{"formula": "anatase (TiO₂)", "case": "oxygen-site nitrogen (NO), q = +2, S = 1/2, approximate Cs symmetry", "xc": "r2SCAN on HSE06 geometries", "remark": "this charge is never the stable one", "net spin on all the N atoms [electrons]": 0.71, "net spin on all the O atoms [electrons]": 0.32, "net spin on all the Ti atoms [electrons]": -0.03}